Calculated properties

Formula; Symmetry; Case; Functional; Result
L10 PdCd; -; -; r²SCAN; "r2SCAN resistivity of a square wire of width 8 nm at room temperature, including any spin-orbit correction 13.4 μΩ cm; r2SCAN Drude scattering time τ of electrons at room temperature, including any SOC correction 29.1 fs; r2SCAN Ziman electron-phonon resistivity at 77 K, SOC-corrected where applicable 0.65 μΩ cm; r²SCAN intraband plasma frequency with spin-orbit coupling correction, if any 7.17 eV; relative increase in electron-phonon resistivity with temperature at room temperature in r²SCAN (spin-orbit correction included, if any) 0.347 % per K; ratio of the largest to the smallest principal resistivity 1.95"
ScNiB2; Pnma, No. 62; -; r²SCAN; "r2SCAN resistivity of a square wire of width 8 nm at room temperature, including any spin-orbit correction 27.6 μΩ cm; r2SCAN Drude scattering time τ of electrons at room temperature, including any SOC correction 18.5 fs; r2SCAN Ziman electron-phonon resistivity at 77 K, SOC-corrected where applicable 1.12 μΩ cm; r²SCAN intraband plasma frequency with spin-orbit coupling correction, if any 3.45 eV; relative increase in electron-phonon resistivity with temperature at room temperature in r²SCAN (spin-orbit correction included, if any) 0.487 % per K; maximum-to-minimum directional resistivity ratio from r2SCAN with any spin-orbit coupling correction 1.70"
ZrNb3Al2C2; P3m1; -; r²SCAN; "r2SCAN resistivity of a square wire of width 8 nm at room temperature, including any spin-orbit correction 34.2 μΩ cm; r2SCAN Drude scattering time τ of electrons at room temperature, including any SOC correction 12.3 fs; r2SCAN Ziman electron-phonon resistivity at 77 K, SOC-corrected where applicable 2.84 μΩ cm; r²SCAN intraband plasma frequency with spin-orbit coupling correction, if any 3.63 eV; relative increase in electron-phonon resistivity with temperature at room temperature in r²SCAN (spin-orbit correction included, if any) 0.417 % per K; maximum-to-minimum directional resistivity ratio from r2SCAN with any spin-orbit coupling correction 3.66"
Zr3SiO; Cmcm; -; r²SCAN; "r2SCAN resistivity of a square wire of width 8 nm at room temperature, including any spin-orbit correction 40.3 μΩ cm; r2SCAN Drude scattering time τ of electrons at room temperature, including any SOC correction 15.8 fs; r2SCAN Ziman electron-phonon resistivity at 77 K, SOC-corrected where applicable 3.57 μΩ cm; r²SCAN intraband plasma frequency with spin-orbit coupling correction, if any 3.02 eV; relative increase in electron-phonon resistivity with temperature at room temperature in r²SCAN (spin-orbit correction included, if any) 0.400 % per K; maximum-to-minimum directional resistivity ratio from r2SCAN with any spin-orbit coupling correction 3.61"
Sc4Ga2O; I4/mmm, No. 139; -; r²SCAN; "r2SCAN resistivity of a square wire of width 8 nm at room temperature, including any spin-orbit correction 111.8 μΩ cm; Drude relaxation time at room temperature 31.5 fs; r2SCAN Ziman electron-phonon resistivity at 77 K, SOC-corrected where applicable 9.11 μΩ cm; plasma energy ħω_p (r2SCAN) 1.56 eV; relative increase in electron-phonon resistivity with temperature at room temperature in r²SCAN (spin-orbit correction included, if any) 0.371 % per K; maximum-to-minimum directional resistivity ratio from r2SCAN with any spin-orbit coupling correction 1.31"
hexagonal NbB2; -; spin-orbit: if heavy; r²SCAN; r2SCAN resistivity of a square wire of width 8 nm at room temperature, including any spin-orbit correction 17.4 μΩ cm
Ti2InC MAX phase; -; -; r²SCAN; "r2SCAN resistivity of a square wire of width 8 nm at room temperature, including any spin-orbit correction 18.1 μΩ cm; r2SCAN Drude scattering time τ of electrons at room temperature, including any SOC correction 31.7 fs; r2SCAN Ziman electron-phonon resistivity at 77 K, SOC-corrected where applicable 1.03 μΩ cm; r²SCAN intraband plasma frequency with spin-orbit coupling correction, if any 3.62 eV; relative increase in electron-phonon resistivity with temperature at room temperature in r²SCAN (spin-orbit correction included, if any) 0.431 % per K; maximum-to-minimum directional resistivity ratio from r2SCAN with any spin-orbit coupling correction 4.91"
NbMo3; Fm-3m; -; r²SCAN; "r2SCAN resistivity of a square wire of width 8 nm at room temperature, including any spin-orbit correction 15.8 μΩ cm; r2SCAN Drude scattering time τ of electrons at room temperature, including any SOC correction 14.3 fs; electron-phonon resistivity at 77 K in the Ziman approximation 0.59 μΩ cm; r²SCAN intraband plasma frequency with spin-orbit coupling correction, if any 7.75 eV; relative increase in electron-phonon resistivity with temperature at room temperature in r²SCAN (spin-orbit correction included, if any) 0.384 % per K; maximum-to-minimum directional resistivity ratio from r2SCAN with any spin-orbit coupling correction 1.00"